DFT results

formula & symmetry & system & method & remark & result & expt. \\
\hline
hexagonal Zr4AuN3 & P63/mmc & carbon-on-nitrogen substitution (site 2 of 2), substitution level 1/18 & HSE06 & - & DOS near E$_F$ (about ±0.4 eV) 0.310 states/eV per atom & - \\
(10-11)-oriented W$_7$Cr$_6$ surface & R-3m, #166 & d$_{slab}$ = 4.1 Å & PBEsol & - & electron work function 4.46 eV & - \\
Au$_3$Zn & P-6m2, #187 & gallium replacing zinc, 1 in every 9 substituted & HSE06 & doubtful & DOS near E$_F$ (about ±0.4 eV) 0.300 states/eV per atom & - \\
(100)-oriented Ni$_2$HfGe$_2$ surface & I4/mmm, #139 & d$_{slab}$ = 5.7 Å & HISS & doubtful: it includes the strain energy of another functional's geometry & surface energy 2.13 J/m² & - \\
Ni4AuS8 & F-43m & neutral Ni-on-S antisite (4-fold site), 26-atom cell & r2SCAN+rVV10 & - & DOS near E$_F$ (about ±0.4 eV) 0.479 states/eV per atom & - \\
uranium dinitride & Fm-3m, #225 & - & r²SCAN & - & calculated maximum bandgap in the neighbourhood of the Fermi energy 0.861 eV; calculated E$_{gap}$ (HOMO-LUMO) 0.861 eV & - \\
Ti$_3$Nb$_3$Ge$_4$ & Amm2, #38 & neutral germanium vacancy (site 1 of 3), 40-atom cell, chemical potentials of the pure elements & HSE06 & doubtful: it includes the strain energy of another functional's geometry & defect formation enthalpy ΔH$_f$ 3.41 eV & - \\
(001)-oriented Ba$_2$Sr$_6$Ca surface & C2/m, #12 & d$_{slab}$ = 11.9 Å & HSE06 & - & calculated E$_g$ 0.00 eV & - \\
CrSb$_3$SeS$_7$ & R3m, #160 & - & HSE06 & - & magnetic moment per atom 0.22 μ_B/atom & - \\
Li$_2$SrSe$_2$ & P-3m1, #164 & - & TPSS & - & hole effective mass (harmonic mean over directions) 0.529 mₑ & - \\
MnFe2Si & Fm-3m & Pb substituting for Mn, 1 in 8 & PBEsol & - & energy of substitution 3.79 eV & - \\
(10-10)-oriented LaIr$_2$PdAl$_4$ surface & R-3m, #166 & d$_{slab}$ = 3.7 Å & r2SCAN+SOC & doubtful: it includes the strain energy of another functional's geometry & surface energy 1.68 J/m² & - \\
(11-20)-oriented MnPdS$_2$ surface & R-3m, #166 & d$_{slab}$ = 6.2 Å & PBEsol & - & DOS near E$_F$ (about ±0.2 eV) 0.580 states/eV per atom; degree of spin polarisation around E$_F$ -32.33 %; largest local spin magnetic moment μ$_{spin}$ 2.541 Bohr magnetons & - \\
(100)-oriented HfMn$_2$P$_2$ surface & I4/mmm, #139 & d$_{slab}$ = 7.6 Å & TM & doubtful & electron work function 4.43 eV & - \\
CsVSe2 & C2/c & (001) surface, 10.6 Å film & r2SCAN+D3(BJ)-ATM & - & magnetic moment per atom 0.50 μ_B/atom & - \\
Re$_4$Al$_{11}$ & P-1, #2 & neutral interstitial carbon, Re-rich environment, 30 atoms per supercell & r²SCAN & - & defect formation enthalpy ΔH$_f$ 1.53 eV & - \\
(10-10)-oriented Y$_2$Pd$_6$Sb$_3$ surface & P-62m, #189 & d$_{slab}$ = 6.6 Å & TM & doubtful: it includes the strain energy of another functional's geometry & surface energy 1.23 J/m² & - \\
InGa$_2$TeSe$_2$ & P3m1, #156 & phosphorus replacing tellurium (site 2 of 2), 1 in every 8 substituted & PBEsol+D3(BJ) & doubtful: it includes the strain energy of another functional's geometry & energy of substitution 0.87 eV & - \\
GaAl$_3$As$_4$ & P3m1, #156 & neutral gallium antisite on the arsenic site (site 4 of 4), supercell size: 32 atoms & vdW-DF-C09 & doubtful & calculated maximum bandgap in the neighbourhood of the Fermi energy 0.336 eV & undoped Ga0.25Al0.75As (alloy, F-43m): band gap 2.0 eV (300 K, indirect, Schottky barrier photoresponse) \\
(11-20)-oriented Mg$_2$Cd$_3$S$_4$Te surface & R3m, #160 & d$_{slab}$ = 8.3 Å & LDA & - & electron affinity 4.38 eV & - \\
(100)-oriented Zr$_2$AuAl$_2$ surface & P4/mbm, #127 & d$_{slab}$ = 9.8 Å & r2SCAN+SOC & doubtful: it includes the strain energy of another functional's geometry & surface energy 1.90 J/m² & - \\
matlockite-type BaFCl & - & neutral fluorine vacancy, supercell size: 24 atoms & r²SCAN & - & average outward displacement of the defect's nearest neighbors 0.024 Å; largest displacement magnitude among host-lattice atoms 0.024 Å & - \\
Ti$_2$Ge & P-62m, #189 & - & PBEsol & - & formation energy from the elements -0.69 eV atom⁻¹ & - \\
(100)-oriented LiMgCl$_2$Br surface & P2$_1$/m, #11 & d$_{slab}$ = 12.5 Å & AM05 & - & surface energy 0.22 J/m² & - \\